First-principles data

At the MS-PBEl level, PdMn7 (space group Fm-3m) shows a net magnetic moment μ of 3.45 μB/atom.

At the vdW-DF-C09 level, Fe5Ir (space group C2/m, No. 12) shows a net magnetic moment μ of 2.23 μB/atom.

At the optB88-vdW+U level, Sr2MnSeO6 (space group I4/m, No. 87) (remark: not the ground state) shows a net magnetic moment μ of 0.30 μB/atom.

At the r²SCAN level, CaEuPdPtGe6 (space group Amm2, No. 38) shows a net magnetic moment μ of 0.68 μB/atom.

At the PBEsol level, Y3Co2Zn (space group P4/mmm, No. 123) shows a net magnetic moment μ of 0.10 μB/atom.

According to PBEsol, MnIr3 (space group P4/mmm, No. 123) (ε_biax = +1.5% in the (110) plane) (remark: not the ground state) has a net magnetic moment μ of 0.00 μB/atom.

According to PBEsol+U, Fr2MnCl6 (space group Fm-3m) has a net magnetic moment μ of 0.33 μB/atom.

According to r2SCAN+SOC, MnAu5 (space group Cmmm, No. 65) has a net magnetic moment μ of 0.76 μB/atom.